{"formula": "La2Ir3PdGa4", "sg": "P-4m2", "xc": "DFT-r2SCAN", "avg. Bader vol. (La) [Å³]": 20.8, "avg. Bader vol. (Ir) [Å³]": 24.5, "avg. Bader vol. (Pd) [Å³]": 19.3, "avg. Bader vol. (Ga) [Å³]": 13.9}
{"formula": "LiNiUSe3", "sg": "P2_1/m", "xc": "DFT-r2SCAN", "on-site magnetic moment m_Ni [μB]": -0.79, "on-site magnetic moment m_U [μB]": 2.03}
{"formula": "RaLaAlO4", "sg": "P2_12_12_1", "xc": "DFT-r2SCAN", "first-neighbor distance r(Al–O) [angstrom]": 1.75, "first-neighbor distance r(La–O) [angstrom]": 2.38, "first-neighbor distance r(Ra–O) [angstrom]": 2.64}
{"formula": "BaIn2Sb", "sg": "P4mm", "xc": "r²SCAN+rVV10", "N_5d(E_F) of Ba in states/(eV·Ba atom)": 0.25, "N_5s(E_F) of In in states/(eV·In atom)": 0.028, "N_5p(E_F) of In in states/(eV·In atom)": 0.20, "N_5s(E_F) of Sb in states/(eV·Sb atom)": 0.003, "N_5p(E_F) of Sb in states/(eV·Sb atom)": 0.14}
{"formula": "PdPt2Cu6", "sg": "R-3m", "xc": "DFT-r2SCAN", "average Bader charge of Pd [e]": -0.26, "average Bader charge of Pt [e]": -0.58, "average Bader charge of Cu [e]": 0.24}
{"formula": "Ir5Al6", "sg": "Immm", "xc": "DFT-r2SCAN", "formation energy [eV per atom]": -0.99}
{"formula": "AgPtF6", "sg": "C2/m", "xc": "DFT-r2SCAN", "hole eff. mass (16° from a) [mₑ]": 2.2, "hole eff. mass (b direction) [mₑ]": 6.1, "effective mass of holes at 16° to the ab-plane normal [mₑ]": 9.6}
{"formula": "MoO2", "sg": "Fm-3m", "xc": "r²SCAN+U", "per-atom electron population of the occupied Mo(4d) states": 3.7, "barycentre of the filled part of the Mo 4d band referenced to the valence band edge E_v [eV]": -3.37, "per-atom electron population of the occupied O(2p) states": 4.9, "barycentre of the filled part of the O 2p band referenced to the valence band edge E_v [eV]": -3.78}
{"formula": "Cu2Al5", "sg": "C2/c", "xc": "DFT-r2SCAN", "average Bader charge of Cu [e]": -3.16, "average Bader charge of Al [e]": 1.26}
{"formula": "LiEuGe2", "sg": "Pnma", "xc": "DFT-r2SCAN", "electronic density of states at the Fermi level N(E_F) [per eV per atom]": 0.58}
{"formula": "BaMg2PtZn", "sg": "I4mm", "xc": "DFT-r2SCAN", "mean atomic volume [A^3/atom]": 24.3}
{"formula": "Cu2GaS3", "sg": "Cc", "xc": "DFT-r2SCAN", "remark": "metallic, and in good metals electrons carry most of the heat", "Pugh's ratio B/G": 2.71, "longitudinal sound velocity [km s⁻¹]": 5.37, "shear sound velocity [km s⁻¹]": 2.67, "average sound speed v_avg [km s⁻¹]": 3.00, "characteristic Debye temperature Θ [K]": 339, "minimum lattice thermal conductivity [W/m·K]": 0.86}
{"formula": "CsLu2F7", "sg": "Cmmm", "xc": "DFT-r2SCAN", "mean atomic volume [A^3/atom]": 16.9}
{"formula": "CeIr2", "sg": "Fd-3m", "xc": "DFT-r2SCAN", "N_5d(E_F) of Ce in states/(eV·Ce atom)": 0.71, "N_4f(E_F) of Ce in states/(eV·Ce atom)": 2.04, "N_5d(E_F) of Ir in states/(eV·Ir atom)": 0.48}
{"formula": "La6GeP2Se3", "sg": "C2/m", "xc": "r²SCAN+rVV10", "ε_2 at 3 eV excluding the intraband (Drude) term": 7.0, "ε_2 at 5 eV excluding the intraband (Drude) term": 7.7}
{"formula": "Tl2BiW3O12", "sg": "R-3m", "xc": "DFT-r2SCAN", "net spin moment [μ_B/atom]": 0.04}